Relaxed structures from a DFT study of an adlayer of MeCp on Si-terminated HfSi(210) (axes b < c < a)

They can include metastable forms and reference structures, such as a clean host or a free molecule. Learned potentials proposed many of the starting structures, and made any amorphous part.

A slab (C12H14Hf48Si48), relaxed in rev-vdW-DF2 with the first 40 atoms held:
122
Lattice="14.6273 0 0 -0.3528 14.6231 0 0 0 25" pbc="T T F"
Si 0.354 1.42 6
Si 6.852 2.216 6
Si 11.236 5.076 6
Si 3.107 5.872 6
Si 7.491 8.732 6
Si 13.99 9.527 6
Si 3.746 12.387 6
Si 10.244 13.183 6
Hf 12.425 0.544 6.156
Hf 2.293 3.295 6.156
Hf 8.68 4.2 6.156
Hf 13.176 6.951 6.156
Hf 4.935 7.856 6.156
Hf 9.431 10.607 6.156
Hf 1.19 11.512 6.156
Hf 5.686 14.262 6.156
Hf 9.094 0.878 6.669
Hf 13.59 3.629 6.669
Hf 5.349 4.534 6.669
Hf 9.845 7.285 6.669
Hf 1.604 8.19 6.669
Hf 6.1 10.94 6.669
Hf 12.486 11.846 6.669
Hf 2.355 14.596 6.669
Si 4.535 1.957 6.825
Si 11.034 2.753 6.825
Si 0.79 5.613 6.825
Si 7.289 6.409 6.825
Si 11.673 9.269 6.825
Si 3.543 10.065 6.825
Si 7.928 12.925 6.825
Si -0.201 13.721 6.825
Si 4.901 0.217 8.543
Si 9.285 3.077 8.543
Si 1.156 3.873 8.543
Si 5.54 6.732 8.543
Si 12.038 7.528 8.543
Si 1.795 10.388 8.543
Si 8.293 11.184 8.543
Si 12.677 14.044 8.543
Hf 11.231 4.949 8.746
Hf 2.976 5.862 8.741
Hf 3.741 12.261 8.746
Hf 10.113 13.173 8.741
Hf 0.356 1.289 8.761
Hf 6.733 2.193 8.785
Hf 7.494 8.601 8.761
Hf 13.871 9.504 8.785
Hf 11.666 1.62 9.217
Hf 3.393 2.562 9.24
Hf 14.275 6.215 9.208
Hf 4.176 8.932 9.217
Hf 10.53 9.874 9.24
Hf 6.784 13.526 9.208
Si 13.505 3.59 9.334
Hf 7.918 5.281 9.253
Si 6.015 10.901 9.334
Hf 0.428 12.593 9.253
Si 5.323 4.45 9.35
Si 9.761 7.251 9.354
Si 12.46 11.762 9.35
Si 2.271 14.562 9.354
Si 9.096 0.773 9.484
Si 1.606 8.085 9.484
Hf 4.827 0.243 11.174
Hf 9.287 3.02 11.2
Hf 1.06 3.887 11.177
Hf 5.576 6.653 11.18
Hf 11.964 7.555 11.174
Hf 1.797 10.331 11.2
Hf 8.197 11.198 11.177
Hf 12.713 13.964 11.18
Si 3.634 4.744 11.289
Si 10.771 12.056 11.289
Si 7.416 1.091 11.403
Si 13.84 1.937 11.383
Si 10.088 5.604 11.361
Si -0.074 8.402 11.403
Si 6.35 9.248 11.383
Si 2.598 12.916 11.361
Hf 1.496 0.618 11.623
Hf 6.01 3.34 11.619
Hf 12.36 4.247 11.592
Hf 8.634 7.929 11.623
Hf 13.147 10.651 11.619
Hf 4.87 11.559 11.592
Si 11.515 1.691 11.943
Si 4.025 9.002 11.943
Si 14.215 6.071 11.954
Si 6.725 13.382 11.954
Si 3.419 2.441 12.055
Si 7.769 5.308 12.066
Si 10.556 9.753 12.055
Si 0.279 12.62 12.066
Hf 2.271 6.927 12.22
Hf 9.408 14.238 12.219
H 4.146 5.285 14.248
H 11.293 12.608 14.248
H 1.529 4.626 14.28
C 1.936 5.635 14.321
C 3.313 5.979 14.32
H 8.68 11.932 14.278
C 9.081 12.943 14.32
C 10.455 13.297 14.319
C 10.897 0.083 14.469
H 8.214 2.289 14.496
H 9.934 2.749 14.451
C 1.19 6.841 14.469
C 3.411 7.388 14.469
H 0.745 9.614 14.491
H 2.47 10.06 14.458
C 8.327 14.144 14.469
C 9.58 0.621 14.564
H 11.818 0.652 14.56
H 0.111 6.919 14.574
C 2.098 7.934 14.564
H 4.336 7.951 14.559
H 7.247 14.215 14.574
C 9.213 2.036 14.881
C 1.74 9.352 14.881
H 9.202 2.196 15.972
H 1.723 9.509 15.973

A slab (C18H21Hf48Si48), relaxed in rev-vdW-DF2 with the first 40 atoms held:
135
Lattice="14.6273 0 0 -0.3528 14.6231 0 0 0 25" pbc="T T F"
Si 0.354 1.42 6
Si 6.852 2.216 6
Si 11.236 5.076 6
Si 3.107 5.872 6
Si 7.491 8.732 6
Si 13.99 9.527 6
Si 3.746 12.387 6
Si 10.244 13.183 6
Hf 12.425 0.544 6.156
Hf 2.293 3.295 6.156
Hf 8.68 4.2 6.156
Hf 13.176 6.951 6.156
Hf 4.935 7.856 6.156
Hf 9.431 10.607 6.156
Hf 1.19 11.512 6.156
Hf 5.686 14.262 6.156
Hf 9.094 0.878 6.669
Hf 13.59 3.629 6.669
Hf 5.349 4.534 6.669
Hf 9.845 7.285 6.669
Hf 1.604 8.19 6.669
Hf 6.1 10.94 6.669
Hf 12.486 11.846 6.669
Hf 2.355 14.596 6.669
Si 4.535 1.957 6.825
Si 11.034 2.753 6.825
Si 0.79 5.613 6.825
Si 7.289 6.409 6.825
Si 11.673 9.269 6.825
Si 3.543 10.065 6.825
Si 7.928 12.925 6.825
Si -0.201 13.721 6.825
Si 4.901 0.217 8.543
Si 9.285 3.077 8.543
Si 1.156 3.873 8.543
Si 5.54 6.732 8.543
Si 12.038 7.528 8.543
Si 1.795 10.388 8.543
Si 8.293 11.184 8.543
Si 12.677 14.044 8.543
Hf 2.979 5.862 8.744
Hf 7.492 8.603 8.738
Hf 3.746 12.255 8.749
Hf 10.113 13.18 8.733
Hf 0.355 1.292 8.76
Hf 6.735 2.192 8.78
Hf 11.209 4.972 8.769
Hf 13.877 9.504 8.777
Hf 11.668 1.62 9.215
Hf 3.392 2.562 9.24
Hf 7.916 5.281 9.216
Hf 14.273 6.22 9.206
Hf 4.183 8.935 9.219
Hf 10.529 9.884 9.217
Hf 0.432 12.593 9.248
Hf 6.787 13.523 9.212
Si 13.495 3.6 9.328
Si 5.316 4.445 9.343
Si 6.022 10.902 9.336
Si 12.466 11.763 9.337
Si 2.272 14.563 9.353
Si 9.099 0.771 9.483
Si 9.737 7.294 9.485
Si 1.613 8.085 9.484
Hf 4.829 0.243 11.175
Hf 9.293 3.029 11.184
Hf 1.06 3.893 11.177
Hf 5.581 6.642 11.174
Hf 11.983 7.554 11.184
Hf 1.814 10.329 11.2
Hf 8.206 11.227 11.174
Hf 12.723 13.972 11.176
Si 3.632 4.749 11.299
Si 6.366 9.237 11.297
Si 10.783 12.068 11.283
Si 7.423 1.09 11.397
Si 13.841 1.943 11.385
Si 10.092 5.634 11.397
Si -0.062 8.405 11.399
Si 2.602 12.916 11.361
Hf 1.496 0.616 11.62
Hf 5.995 3.322 11.604
Hf 12.363 4.254 11.591
Hf 13.151 10.656 11.603
Hf 4.87 11.557 11.588
Si 11.52 1.692 11.943
Si 7.771 5.233 11.963
Si 14.226 6.076 11.954
Si 4.058 8.998 11.953
Si 10.601 9.767 11.951
Si 6.723 13.38 11.957
Si 3.411 2.439 12.057
Si 0.284 12.617 12.065
Hf 2.279 6.931 12.237
Hf 8.572 7.934 12.242
Hf 9.407 14.243 12.22
H 1.62 4.606 14.293
H 4.198 5.393 14.29
C 1.974 5.634 14.339
H 6.31 7.126 14.306
H 6.935 9.758 14.298
H 8.603 11.972 14.281
H 11.244 12.578 14.251
C 9.039 12.968 14.324
C 10.422 13.285 14.328
C 3.333 6.048 14.352
C 7.31 7.55 14.351
H 11.725 8.125 14.448
C 7.64 8.932 14.364
H 2.266 10.08 14.412
C 10.898 0.068 14.476
H 8.27 2.339 14.49
H 10.002 2.757 14.466
H 11.299 6.396 14.492
C 1.167 6.801 14.478
C 8.523 6.814 14.484
C 3.355 7.461 14.501
C 9.048 9.038 14.508
H 0.571 9.539 14.508
C 8.314 14.187 14.468
C 9.595 0.639 14.567
H 11.834 0.615 14.563
H 8.611 5.734 14.572
H 0.084 6.824 14.571
C 9.607 7.731 14.584
C 2.016 7.939 14.578
H 4.242 8.08 14.6
H 9.614 9.961 14.603
H 7.236 14.284 14.566
C 9.259 2.062 14.886
C 11.032 7.388 14.885
C 1.59 9.342 14.874
H 9.239 2.215 15.979
H 11.203 7.377 15.975
H 1.598 9.527 15.962

A slab (C18H21Hf48Si48), relaxed in rev-vdW-DF2 with the first 40 atoms held:
135
Lattice="14.6273 0 0 -0.3528 14.6231 0 0 0 25" pbc="T T F"
Si 0.354 1.42 6
Si 6.852 2.216 6
Si 11.236 5.076 6
Si 3.107 5.872 6
Si 7.491 8.732 6
Si 13.99 9.527 6
Si 3.746 12.387 6
Si 10.244 13.183 6
Hf 12.425 0.544 6.156
Hf 2.293 3.295 6.156
Hf 8.68 4.2 6.156
Hf 13.176 6.951 6.156
Hf 4.935 7.856 6.156
Hf 9.431 10.607 6.156
Hf 1.19 11.512 6.156
Hf 5.686 14.262 6.156
Hf 9.094 0.878 6.669
Hf 13.59 3.629 6.669
Hf 5.349 4.534 6.669
Hf 9.845 7.285 6.669
Hf 1.604 8.19 6.669
Hf 6.1 10.94 6.669
Hf 12.486 11.846 6.669
Hf 2.355 14.596 6.669
Si 4.535 1.957 6.825
Si 11.034 2.753 6.825
Si 0.79 5.613 6.825
Si 7.289 6.409 6.825
Si 11.673 9.269 6.825
Si 3.543 10.065 6.825
Si 7.928 12.925 6.825
Si -0.201 13.721 6.825
Si 4.901 0.217 8.543
Si 9.285 3.077 8.543
Si 1.156 3.873 8.543
Si 5.54 6.732 8.543
Si 12.038 7.528 8.543
Si 1.795 10.388 8.543
Si 8.293 11.184 8.543
Si 12.677 14.044 8.543
Hf 2.98 5.862 8.745
Hf 7.492 8.602 8.736
Hf 3.746 12.256 8.75
Hf 10.113 13.179 8.733
Hf 0.356 1.292 8.76
Hf 6.736 2.191 8.779
Hf 11.208 4.972 8.769
Hf 13.877 9.505 8.777
Hf 11.669 1.621 9.21
Hf 3.392 2.561 9.24
Hf 7.916 5.281 9.217
Hf 14.272 6.22 9.207
Hf 4.181 8.934 9.217
Hf 10.528 9.885 9.216
Hf 0.432 12.594 9.25
Hf 6.79 13.522 9.217
Si 13.496 3.6 9.328
Si 5.317 4.443 9.344
Si 6.02 10.902 9.334
Si 12.464 11.764 9.339
Si 2.273 14.563 9.355
Si 9.1 0.77 9.485
Si 9.736 7.293 9.486
Si 1.612 8.086 9.485
Hf 4.831 0.24 11.176
Hf 9.294 3.029 11.18
Hf 1.061 3.894 11.177
Hf 5.581 6.64 11.174
Hf 11.984 7.553 11.183
Hf 1.811 10.33 11.2
Hf 8.204 11.218 11.168
Hf 12.713 13.976 11.182
Si 3.634 4.746 11.298
Si 6.358 9.236 11.286
Si 10.778 12.066 11.284
Si 7.427 1.084 11.395
Si 13.84 1.946 11.382
Si 10.092 5.635 11.401
Si -0.063 8.407 11.402
Si 2.6 12.917 11.362
Hf 1.495 0.616 11.621
Hf 5.999 3.318 11.605
Hf 12.365 4.259 11.591
Hf 13.147 10.657 11.606
Hf 4.872 11.559 11.586
Si 11.521 1.702 11.934
Si 10.596 9.759 11.946
Si 7.775 5.227 11.967
Si 14.228 6.078 11.956
Si 4.055 8.999 11.952
Si 6.739 13.376 11.975
Si 3.413 2.436 12.057
Si 0.281 12.62 12.066
Hf 2.283 6.928 12.235
Hf 8.558 7.937 12.238
Hf 9.412 14.238 12.239
H 10.522 11.99 14.214
H 1.568 4.619 14.293
H 4.166 5.333 14.283
C 1.951 5.637 14.338
C 3.32 6.013 14.348
H 6.372 6.908 14.305
C 7.317 7.444 14.348
C 7.489 8.852 14.346
H 6.698 9.593 14.261
C 10.075 12.975 14.317
C 10.788 14.203 14.333
H 11.87 14.316 14.296
H 11.437 6.792 14.447
H 2.375 10.073 14.437
C 10.188 0.628 14.507
C 1.177 6.826 14.478
C 8.606 6.85 14.488
C 3.383 7.424 14.496
C 8.875 9.121 14.492
H 0.663 9.584 14.496
C 8.698 13.264 14.485
C 8.892 0.054 14.613
H 6.743 0.297 14.578
H 10.412 1.685 14.617
H 7.659 1.823 14.619
H 8.815 5.786 14.579
H 0.094 6.879 14.572
C 2.058 7.94 14.577
C 9.579 7.885 14.587
H 4.289 8.016 14.592
H 11.63 8.557 14.588
H 9.322 10.107 14.578
H 7.896 12.533 14.559
C 11.026 7.699 14.92
C 1.668 9.352 14.879
C 7.64 0.785 14.986
H 11.157 7.595 16.011
H 1.66 9.526 15.969
H 7.537 0.818 16.083

A slab (C18H21Hf48Si48), relaxed in rev-vdW-DF2 with the first 40 atoms held:
135
Lattice="14.6273 0 0 -0.3528 14.6231 0 0 0 25" pbc="T T F"
Si 0.354 1.42 6
Si 6.852 2.216 6
Si 11.236 5.076 6
Si 3.107 5.872 6
Si 7.491 8.732 6
Si 13.99 9.527 6
Si 3.746 12.387 6
Si 10.244 13.183 6
Hf 12.425 0.544 6.156
Hf 2.293 3.295 6.156
Hf 8.68 4.2 6.156
Hf 13.176 6.951 6.156
Hf 4.935 7.856 6.156
Hf 9.431 10.607 6.156
Hf 1.19 11.512 6.156
Hf 5.686 14.262 6.156
Hf 9.094 0.878 6.669
Hf 13.59 3.629 6.669
Hf 5.349 4.534 6.669
Hf 9.845 7.285 6.669
Hf 1.604 8.19 6.669
Hf 6.1 10.94 6.669
Hf 12.486 11.846 6.669
Hf 2.355 14.596 6.669
Si 4.535 1.957 6.825
Si 11.034 2.753 6.825
Si 0.79 5.613 6.825
Si 7.289 6.409 6.825
Si 11.673 9.269 6.825
Si 3.543 10.065 6.825
Si 7.928 12.925 6.825
Si -0.201 13.721 6.825
Si 4.901 0.217 8.543
Si 9.285 3.077 8.543
Si 1.156 3.873 8.543
Si 5.54 6.732 8.543
Si 12.038 7.528 8.543
Si 1.795 10.388 8.543
Si 8.293 11.184 8.543
Si 12.677 14.044 8.543
Hf 6.724 2.206 8.744
Hf 11.236 4.946 8.737
Hf 13.858 9.524 8.734
Hf 0.325 1.317 8.767
Hf 2.995 5.849 8.777
Hf 7.491 8.6 8.75
Hf 3.749 12.259 8.76
Hf 10.129 13.158 8.779
Hf 11.66 1.627 9.22
Hf 3.389 2.564 9.209
Hf 7.926 5.278 9.218
Hf 14.275 6.23 9.214
Hf 10.535 9.866 9.219
Hf 0.434 12.589 9.21
Hf 6.784 13.527 9.239
Si 9.062 0.787 9.342
Si 9.766 7.245 9.335
Si 1.583 8.11 9.34
Hf 4.177 8.938 9.25
Si 2.26 14.568 9.328
Si 6.018 10.906 9.355
Si 13.48 3.639 9.487
Si 5.356 4.429 9.485
Si 12.492 11.738 9.486
Hf 4.804 0.237 11.178
Hf 9.316 2.981 11.17
Hf 1.101 3.897 11.18
Hf 5.554 6.675 11.2
Hf 11.952 7.552 11.172
Hf 1.83 10.321 11.183
Hf 8.225 11.205 11.176
Hf 12.683 13.998 11.18
Si 7.378 1.083 11.29
Si 10.103 5.574 11.29
Si -0.105 8.411 11.289
Si 13.832 1.98 11.396
Si 3.683 4.75 11.405
Si 6.346 9.26 11.363
Si 10.819 12.049 11.393
Si 2.604 12.913 11.384
Hf 1.48 0.605 11.59
Hf 2.267 7.003 11.607
Hf 8.619 7.9 11.588
Hf 4.886 11.584 11.621
Hf 9.392 14.286 11.603
Si 7.794 5.342 11.948
Si 14.35 6.103 11.94
Si 0.284 12.671 11.933
Si 11.514 1.585 11.979
Si 3.342 2.425 11.961
Si 10.487 9.717 11.977
Si 4.027 8.966 12.067
Si 6.807 13.4 12.056
Hf 6.032 3.264 12.231
Hf 13.155 10.586 12.244
Hf 12.299 4.276 12.255
H 10.078 5.441 14.235
H 14.165 8.314 14.244
H 5.192 0.988 14.287
H 7.831 1.533 14.254
C 5.641 1.978 14.332
C 7.03 2.265 14.333
C 11.045 4.957 14.339
H 12.454 6.694 14.348
C 13.762 9.32 14.333
C -0.102 10.518 14.336
H 0.984 10.586 14.297
C 12.3 5.618 14.371
H 4.655 6.032 14.447
H 10.518 2.793 14.543
C 4.946 3.215 14.479
C 11.279 3.567 14.487
C 7.188 3.667 14.485
C 13.311 4.625 14.53
H 6.401 6.368 14.547
C 12.398 9.67 14.501
C 13.619 11.606 14.505
H 12.81 1.194 14.628
H 14.384 2.022 14.587
H 3.87 3.338 14.576
C 12.685 3.351 14.62
H 8.134 4.193 14.576
C 5.899 4.269 14.579
H 14.377 4.806 14.64
H 11.564 8.979 14.586
C 12.3 11.09 14.616
H 10.164 11.421 14.56
H 13.888 12.654 14.608
H 11.142 12.909 14.607
C 5.602 5.7 14.902
C 13.363 2.071 14.995
C 11.077 11.873 14.976
H 5.513 5.837 15.993
H 13.434 1.993 16.093
H 10.964 11.912 16.072

A slab (C18H21Hf48Si48), relaxed in rev-vdW-DF2 with the first 40 atoms held:
135
Lattice="14.6273 0 0 -0.3528 14.6231 0 0 0 25" pbc="T T F"
Si 0.354 1.42 6
Si 6.852 2.216 6
Si 11.236 5.076 6
Si 3.107 5.872 6
Si 7.491 8.732 6
Si 13.99 9.527 6
Si 3.746 12.387 6
Si 10.244 13.183 6
Hf 12.425 0.544 6.156
Hf 2.293 3.295 6.156
Hf 8.68 4.2 6.156
Hf 13.176 6.951 6.156
Hf 4.935 7.856 6.156
Hf 9.431 10.607 6.156
Hf 1.19 11.512 6.156
Hf 5.686 14.262 6.156
Hf 9.094 0.878 6.669
Hf 13.59 3.629 6.669
Hf 5.349 4.534 6.669
Hf 9.845 7.285 6.669
Hf 1.604 8.19 6.669
Hf 6.1 10.94 6.669
Hf 12.486 11.846 6.669
Hf 2.355 14.596 6.669
Si 4.535 1.957 6.825
Si 11.034 2.753 6.825
Si 0.79 5.613 6.825
Si 7.289 6.409 6.825
Si 11.673 9.269 6.825
Si 3.543 10.065 6.825
Si 7.928 12.925 6.825
Si -0.201 13.721 6.825
Si 4.901 0.217 8.543
Si 9.285 3.077 8.543
Si 1.156 3.873 8.543
Si 5.54 6.732 8.543
Si 12.038 7.528 8.543
Si 1.795 10.388 8.543
Si 8.293 11.184 8.543
Si 12.677 14.044 8.543
Hf 2.98 5.862 8.744
Hf 7.493 8.603 8.737
Hf 3.746 12.255 8.749
Hf 10.113 13.18 8.733
Hf 0.355 1.292 8.76
Hf 6.736 2.192 8.78
Hf 11.209 4.972 8.77
Hf 13.878 9.504 8.777
Hf 11.668 1.62 9.215
Hf 3.392 2.562 9.239
Hf 7.916 5.282 9.217
Hf 14.273 6.22 9.207
Hf 4.183 8.935 9.218
Hf 10.529 9.884 9.217
Hf 0.432 12.593 9.248
Hf 6.787 13.523 9.213
Si 13.495 3.6 9.328
Si 5.317 4.445 9.343
Si 6.022 10.902 9.336
Si 12.466 11.763 9.337
Si 2.272 14.563 9.353
Si 9.099 0.771 9.484
Si 9.737 7.294 9.485
Si 1.613 8.085 9.484
Hf 4.829 0.242 11.175
Hf 9.293 3.03 11.185
Hf 1.06 3.892 11.176
Hf 5.579 6.643 11.175
Hf 11.984 7.554 11.184
Hf 1.813 10.329 11.199
Hf 8.206 11.226 11.174
Hf 12.723 13.972 11.176
Si 3.632 4.747 11.296
Si 6.363 9.237 11.294
Si 10.784 12.067 11.283
Si 7.424 1.089 11.399
Si 13.841 1.943 11.384
Si 10.092 5.634 11.399
Si -0.061 8.404 11.399
Si 2.601 12.917 11.36
Hf 1.496 0.615 11.62
Hf 5.996 3.322 11.605
Hf 12.363 4.254 11.591
Hf 13.152 10.655 11.603
Hf 4.87 11.557 11.588
Si 11.52 1.691 11.943
Si 7.771 5.235 11.965
Si 14.228 6.075 11.957
Si 4.055 9 11.953
Si 10.602 9.765 11.95
Si 6.724 13.38 11.958
Si 3.412 2.438 12.056
Si 0.285 12.617 12.065
Hf 2.282 6.927 12.237
Hf 8.569 7.937 12.241
Hf 9.409 14.24 12.222
H 11.198 12.512 14.247
H 1.763 4.557 14.28
H 4.291 5.494 14.279
C 2.056 5.604 14.332
C 3.389 6.098 14.344
H 6.276 7.201 14.298
C 7.287 7.596 14.344
H 6.972 9.813 14.285
H 8.54 11.993 14.288
C 9.008 12.974 14.329
C 10.4 13.246 14.328
H 11.718 8.039 14.434
C 7.655 8.969 14.354
H 2.084 10.059 14.415
C 10.924 0.024 14.474
H 8.395 2.397 14.464
H 10.143 2.736 14.519
H 11.235 6.326 14.518
C 1.183 6.72 14.483
C 8.479 6.828 14.486
C 3.328 7.508 14.502
C 9.065 9.038 14.505
H 0.426 9.417 14.528
C 8.324 14.218 14.472
H 11.877 0.54 14.556
C 9.64 0.638 14.569
H 8.538 5.747 14.581
H 0.101 6.678 14.583
C 9.588 7.716 14.586
C 1.964 7.907 14.585
H 4.177 8.178 14.605
H 9.653 9.947 14.6
H 7.249 14.35 14.57
C 9.353 2.069 14.897
C 11.002 7.335 14.89
C 1.458 9.282 14.885
H 9.291 2.207 15.99
H 11.178 7.343 15.979
H 1.467 9.469 15.972

A slab (C24H28Hf48Si48), relaxed in rev-vdW-DF2 with the first 40 atoms held:
148
Lattice="14.6273 0 0 -0.3528 14.6231 0 0 0 25" pbc="T T F"
Si 0.354 1.42 6
Si 6.852 2.216 6
Si 11.236 5.076 6
Si 3.107 5.872 6
Si 7.491 8.732 6
Si 13.99 9.527 6
Si 3.746 12.387 6
Si 10.244 13.183 6
Hf 12.425 0.544 6.156
Hf 2.293 3.295 6.156
Hf 8.68 4.2 6.156
Hf 13.176 6.951 6.156
Hf 4.935 7.856 6.156
Hf 9.431 10.607 6.156
Hf 1.19 11.512 6.156
Hf 5.686 14.262 6.156
Hf 9.094 0.878 6.669
Hf 13.59 3.629 6.669
Hf 5.349 4.534 6.669
Hf 9.845 7.285 6.669
Hf 1.604 8.19 6.669
Hf 6.1 10.94 6.669
Hf 12.486 11.846 6.669
Hf 2.355 14.596 6.669
Si 4.535 1.957 6.825
Si 11.034 2.753 6.825
Si 0.79 5.613 6.825
Si 7.289 6.409 6.825
Si 11.673 9.269 6.825
Si 3.543 10.065 6.825
Si 7.928 12.925 6.825
Si -0.201 13.721 6.825
Si 4.901 0.217 8.543
Si 9.285 3.077 8.543
Si 1.156 3.873 8.543
Si 5.54 6.732 8.543
Si 12.038 7.528 8.543
Si 1.795 10.388 8.543
Si 8.293 11.184 8.543
Si 12.677 14.044 8.543
Hf 0.355 1.293 8.737
Hf 2.98 5.87 8.737
Hf 7.493 8.605 8.737
Hf 10.118 13.182 8.737
Hf 6.743 2.192 8.772
Hf 11.215 4.966 8.772
Hf 13.88 9.504 8.772
Hf 3.725 12.277 8.772
Hf 11.677 1.623 9.217
Hf 3.389 2.573 9.217
Hf 7.921 5.282 9.211
Hf 14.276 6.218 9.211
Hf 4.187 8.934 9.217
Hf 10.527 9.885 9.217
Hf 0.431 12.593 9.211
Hf 6.785 13.53 9.211
Si 13.503 3.601 9.33
Si 5.323 4.446 9.331
Si 6.013 10.912 9.33
Si 12.46 11.758 9.33
Si 9.106 0.772 9.483
Si 9.738 7.294 9.483
Si 1.616 8.084 9.483
Si 2.248 14.606 9.483
Hf 4.849 0.244 11.185
Hf 9.313 3.025 11.185
Hf 1.071 3.925 11.171
Hf 5.595 6.649 11.171
Hf 11.986 7.556 11.185
Hf 1.823 10.337 11.185
Hf 8.208 11.237 11.171
Hf 12.732 13.96 11.171
Si 13.861 1.932 11.296
Si 3.646 4.764 11.296
Si 6.371 9.243 11.296
Si 10.783 12.076 11.296
Si 7.436 1.093 11.394
Si 10.1 5.632 11.394
Si -0.054 8.405 11.394
Si 2.61 12.944 11.394
Hf 6.001 3.326 11.589
Hf 12.367 4.251 11.589
Hf 13.138 10.638 11.589
Hf 4.876 11.563 11.589
Si 11.56 1.687 11.953
Si 3.456 2.457 11.953
Si 7.78 5.228 11.958
Si 14.225 6.076 11.958
Si 4.069 8.998 11.953
Si 10.594 9.769 11.953
Si 0.29 12.539 11.957
Si 6.735 13.387 11.958
Hf 1.442 0.618 12.237
Hf 2.28 6.94 12.237
Hf 8.579 7.93 12.237
Hf 9.417 14.251 12.237
H 14.357 2.361 14.301
H 1.418 4.703 14.309
H 4.064 5.273 14.301
H 6.361 7.016 14.308
H 6.869 9.676 14.3
H 8.551 12.015 14.309
H 11.199 12.581 14.301
H 13.501 14.323 14.309
C 0.204 0.173 14.352
C 0.471 1.567 14.367
C 1.865 5.693 14.353
C 3.252 5.994 14.367
C 7.34 7.487 14.352
C 7.609 8.881 14.366
C 9 13.004 14.353
C 10.388 13.303 14.367
C 10.879 0.087 14.505
H 4.588 0.96 14.47
C 1.873 1.738 14.505
H 8.296 2.403 14.457
H 10.037 2.782 14.469
H 11.383 6.517 14.459
C 8.585 6.804 14.476
C 1.153 6.921 14.476
C 3.388 7.401 14.505
H 11.725 8.266 14.468
C 9.012 9.05 14.505
H 0.8 9.712 14.458
H 2.54 10.095 14.467
H 3.898 13.834 14.456
C 1.098 14.115 14.476
C 8.29 14.235 14.476
C 2.492 0.457 14.576
H 11.814 0.631 14.597
C 9.584 0.675 14.576
H 2.396 2.686 14.597
H 8.721 5.728 14.556
H 0.074 7.032 14.556
C 9.628 7.767 14.576
H 4.322 7.947 14.597
C 2.091 7.987 14.576
H 9.536 9.997 14.597
H 1.235 13.039 14.555
H 7.211 14.347 14.556
C 3.93 0.176 14.879
C 9.269 2.106 14.878
C 11.066 7.485 14.879
C 1.774 9.418 14.878
H 4.094 0.138 15.969
H 9.228 2.269 15.969
H 11.229 7.449 15.97
H 1.734 9.581 15.969
